{"compound": "Ti3Au3Zn3AlGa2", "space_group": "P-1", "method": "vdW-DF-cx", "remark": "doubtful: it includes the strain energy of another functional's geometry", "alloy formation enthalpy from the Pmmm parent compounds TiAuZnGa and TiAuZnAl [meV per atom]": 0.251}